First-principles data

the reaction (CH3)2NNH2* → N(CH3)2* + NH2* on Mo(110) precovered with 10.7 CO per nm², 1.12 nm² cell; RPBE//rev-vdW-DF2 (remark: any barrier to entering the layer is left out); transition-state level on the energy profile, with the gas-phase reactant as zero: 2.62 eV